Computed values

## SrSnS₃ (Cmcm), neutral Sr self-interstitial (Srᵢ), 30-atom cell
r2SCAN results
largest shift of a host atom: 0.523 Å

## Cd₃InAlO₆ (R3m), neutral O vacancy defect (Vac_O) (site 3 of 6), 33-atom cell
r2SCAN results
largest shift of a host atom: 0.298 Å

## KTiPSe₅ (P1̄), neutral P-on-Se antisite (P_Se) (site 4 of 4), 32-atom cell
HSE06 results
largest shift of a host atom: 0.173 Å

## HCoO2 (R-3m), neutral O vacancy, 64-atom cell
r2SCAN results
largest shift of a host atom: 0.209 Å

## Ca₂PtO₄ (Cmmm), neutral O vacancy defect (Vac_O) (4-fold site), 28-atom cell
r2SCAN results
largest shift of a host atom: 0.085 Å

## BaMg₇Al₅ (Cm), neutral Al self-interstitial (Alᵢ), 26-atom cell
r2SCAN results
largest shift of a host atom: 1.983 Å

## Rb₂H₂SeO₂Cl₄ (Cmc2₁), neutral H self-interstitial (Hᵢ), 44-atom cell
PBEsol results
largest shift of a host atom: 0.780 Å

## Sr₃NiPtO₆ (R3̄c), neutral Pt self-interstitial (Ptᵢ), 44-atom cell
r2SCAN results
largest shift of a host atom: 0.856 Å

## MgCdSSe (Cm), neutral O interstitial (Oᵢ), 36-atom cell
HSE06 results
largest shift of a host atom: 0.748 Å

## Ba₂Mg₃Al (R3̄m), neutral Mg self-interstitial (Mgᵢ), 24-atom cell
r2SCAN results
largest shift of a host atom: 1.137 Å

## HgZn₅S₆ (P3m1), neutral S self-interstitial (Sᵢ), 48-atom cell
PBEsol results
largest shift of a host atom: 1.618 Å

## ordered W₁.₅Mo₀.₅C (P2/m), neutral H interstitial (Hᵢ), 36-atom cell
r2SCAN results
largest shift of a host atom: 0.062 Å

## Ta₄CrFe₃ (P4/mmm), neutral C interstitial (Cᵢ), 32-atom cell
r2SCAN results
largest shift of a host atom: 0.325 Å

## SrPO3F (P21/c), neutral O interstitial, 24-atom cell
r2SCAN results
largest shift of a host atom: 0.695 Å

## Pb6S2Se3Te (P-3m1), neutral S interstitial, 36-atom cell
HSE06 results
largest shift of a host atom: 0.938 Å

## BaZn₂Ga₆ (P4/mmm), neutral H interstitial (Hᵢ), 36-atom cell
PBEsol results
largest shift of a host atom: 0.105 Å

## Ca₂MgPt₄Sn₃ (P4̄m2), neutral Sn self-interstitial (Snᵢ), 30-atom cell
PBEsol results
largest shift of a host atom: 1.912 Å

## Sr3Pd4Sb4 (Pmmm), neutral Sr interstitial, 33-atom cell
r2SCAN results
remark: doubtful: the result may have an error that comes from the set-up or the analysis
largest shift of a host atom: 2.537 Å

## Hf3P (Cmcm), neutral H interstitial, 24-atom cell
r2SCAN results
largest shift of a host atom: 0.037 Å

## Sn₃Sb₄ (P4̄3m), neutral Sn self-interstitial (Snᵢ), 28-atom cell
r2SCAN results
largest shift of a host atom: 0.164 Å

## ordered MoS₀.₅Te₁.₅ (Pmm2), neutral Mo vacancy defect (Vac_Mo) (site 2 of 4), 24-atom cell
r2SCAN+rVV10 results
largest shift of a host atom: 0.159 Å

## ordered PtS₁.₂₅Te₀.₇₅ (Pm), neutral S self-interstitial (Sᵢ), 24-atom cell
r2SCAN+rVV10 results
largest shift of a host atom: 0.329 Å

## CuN₃C₃H₄Cl (P1̄), neutral Cu-on-C antisite (Cu_C) (site 1 of 3), 24-atom cell
rVV10 results
largest shift of a host atom: 1.429 Å

## Cs2Sr2AsSb (P4mm), neutral Cs vacancy (9-fold site), 24-atom cell
r2SCAN results
largest shift of a host atom: 0.212 Å

## WMo2VSe8 (P3m1), neutral W interstitial, 36-atom cell
r2SCAN+rVV10 results
largest shift of a host atom: 1.971 Å

## MnPd₆Al (P4/mmm), neutral C interstitial (Cᵢ), 32-atom cell
r2SCAN results
largest shift of a host atom: 0.100 Å

## AlBr4 (P-1), neutral Li interstitial, 30-atom cell
r2SCAN+D3(BJ) results
largest shift of a host atom: 0.943 Å

## TlSbTeO₆ (P312), neutral Xe interstitial (Xeᵢ), 27-atom cell
r2SCAN results
largest shift of a host atom: 0.346 Å

## LaPtAlO₆ (P312), neutral Pt self-interstitial (Ptᵢ), 27-atom cell
r2SCAN results
largest shift of a host atom: 0.361 Å

## Pt5CdP (P4/mmm), neutral P-on-Pt antisite (11-fold site), 28-atom cell
r2SCAN results
largest shift of a host atom: 0.234 Å

## SnGe14C (P3m1), neutral C interstitial, 48-atom cell
r2SCAN results
largest shift of a host atom: 0.934 Å

## LaRhNiSnAs (P4/nmm), neutral B interstitial (Bᵢ), 30-atom cell
r2SCAN results
largest shift of a host atom: 0.501 Å